Q: What does vdW-DF2 give for Sc₂Pt₄Zn₃ (#12) (remark: doubtful: it includes the strain energy of another functional's geometry)?
A: The energy of formation is -0.8 eV/atom.